DFT results

| Crystal | Space group | System | Method | Remark | Workfunction [eV] | experimental value |
|---|---|---|---|---|---|---|
| tantalum nitride (TaN) | P6_3/mmc | (10-10) surface, 5.0 Å film | PBEsol | - | 4.55 | TaN (phase not stated): work function = 4.3 eV (film, approximate, gate metal) |
| Co-Ag compound CoAg | P-6m2 | (11-20) surface, 6.7 Å film | PBEsol | - | 4.39 | - |
| TiCrN2 | P4/mmm | (110) surface, 4.2 Å film | PBE | - | 3.25 | - |
| alpha-Ta2C (10-10) surface | - | 8.0 Å film | PBE | - | 3.71 | - |
| α-Zr (10-10) surface | - | 5.5 Å film | PBEsol | - | 4.37 | Zr (α, P63/mmc): work function = 4.05 eV |
| Y-Au-Pb compound YAuPb | - | (110) thin film, about 10 Å thick | optB86b-vdW | - | 3.92 | - |
| vanadium niobium nitride (VNbN2) | Cmc2_1 | (110) surface, 7.9 Å film | PBE | - | 2.75 | - |
| iron nitride (Fe2N) | Pbcn | (001) surface, 7.1 Å film | PBEsol | - | 3.51 | - |
| Li3Ag2 | P4/mmm | (110) surface, 6.7 Å film | PBEsol | - | 3.55 | - |
| Ag2NiSn | P4/nmm | (100) surface, 8.3 Å film | PBEsol | - | 4.46 | - |
| CoFe | - | (010) film, about 10 Å thick ({110} on the underlying cubic axes), with Mn for the outermost Fe | PBEsol | - | 4.49 | - |
| Ni-Cu compound Ni2Cu5 | C2/m | (100) surface, 8.2 Å film | PBE | - | 4.59 | - |
| Ta4NbC5 | C2/m | (100) surface, 9.1 Å film | PBE | - | 4.19 | - |
| lanthanum bismuth oxide (La2BiO2) | I4/mmm | (100) surface, 4.1 Å film | RPBE+D3 | - | 3.41 | - |
| Na | P63/mmc | (0001) surface, 15.5 Å film | PBEsol+D3(BJ) | - | 2.97 | Na (Im-3m): work function = 2.75 eV (very pure sample) |
| molybdenum indium telluride (Mo3InTe3) | P6_3/m | (0001) surface, 4.6 Å film | HSEsol | doubtful: the step to a band edge, which was taken from another method's bands, may not hold here | 4.79 | - |
| CoAuSi4 | R-3m | (11-20) surface, 3.9 Å film | LDA | - | 4.96 | - |
| MnP-type NiSi (001) surface | - | 14.1 Å film | RPBE | - | 4.43 | NiSi (Pnma): work function = 4.82 eV |
| vanadium rhodium cobalt germanide (V2RhCoGe2) | Pmn2_1 | (100) surface, 3.7 Å film | PBEsol | - | 4.65 | - |
| ZrTi2N2O | I4mm | (110) surface, 6.6 Å film | PBEsol | - | 2.39 | - |
| PdSi | P213 | (001) surface, 4.8 Å film | PBEsol | - | 4.75 | - |
| zinc platinum arsenide (ZnPtAs2) | R3m | (11-20) surface, 6.0 Å film | PBE | - | 4.86 | - |
| NbFeSb half-Heusler (110) surface | - | 8.4 Å film | r2SCAN | doubtful | 4.15 | - |
| Au-Cu-In compound Au3CuIn2 | P4mm | (110) surface, 5.0 Å film | PBEsol | - | 4.63 | - |